Computed values

crystal & symmetry & system & method & remark & result \\
\hline
Rh atom dissolved interstitially in amorphous SiO$_{2}$ & - & in the +3 charge state, mean over the most stable site of each cell & r2SCAN meta-GGA & this method missed its lab check; a learned potential made the glass & distance from Rh to its nearest neighbor 1.91 Å \\
W & Im-3m & Rh on W's site at the 1/2⟨111⟩ edge dislocation, Burgers vector 1/2⟨111⟩, line along ⟨112⟩, glide plane (110), one defect per 7.7 Å of line & DFT (PBEsol) & - & d$_{NN}$(Rh) at the dislocation core 2.48 Å; Löwdin charge on Rh at the dislocation core 0.21 e; distance of the lowest-energy site from the dislocation core centre 1.0 Å; excess Voronoi volume of the lowest-energy site, evaluated in the undecorated dislocation core -2.8 % \\